Simulation summary

| Compound | Space group | System | Theory | Result |
|---|---|---|---|---|
| FeRh<sub>5</sub>Ga<sub>4</sub>(110) surface | P4/mmm, tetragonal | 4.2 Å film | BEEF-vdW | net magnetic moment μ 0.43 μB per atom |
| Y<sub>4</sub>AgAl<sub>3</sub> | - | (110)-oriented film, about 10 Å thick, with Cd for the outermost Al | DFT (PBEsol) | work function 3.57 eV |
| PbSn<sub>2</sub>Te<sub>3</sub>(010) surface | Immm, orthorhombic | 6.3 Å film | DFT (PBEsol) | theoretical electronic band gap 0.68 eV |
| MgScNi(110) surface | P4/mmm, tetragonal | 6.7 Å film | HSEsol | theoretical electronic band gap 0.00 eV |
| TiGa<sub>2</sub>F<sub>8</sub>(010) surface | C2/m, monoclinic | 3.4 Å film | r2SCAN meta-GGA | ionisation energy 8.01 eV |
| Cs<sub>2</sub>TlSb(100) surface | Imm2, orthorhombic | 9.2 Å film | r2SCAN meta-GGA | ionisation energy 1.88 eV |
| FeGaGe | Fddd, orthorhombic | - | mBEEF | electronic density of states near the Fermi level (within about 0.4 eV) 0.423 states/eV per atom; spin polarization near the Fermi level -15.68 %; largest single-site spin moment (m<sub>max</sub>) 1.588 μB |
| Ba<sub>3</sub>Pd<sub>7</sub>In<sub>2</sub> | C2/m, monoclinic | - | DFT (PBEsol) | cell parameter a 10.02 angstrom; cell parameter along the b axis 5.774 angstrom; cell length c 9.360 angstrom |